formula & symmetry & theory & K0 [GPa] \\
\hline
CsH4K3O4 & P1 & r²SCAN & 23 \\
potassium gold sulfide (K3AuS2) & R-3c & GGA-PBEsol & 22 \\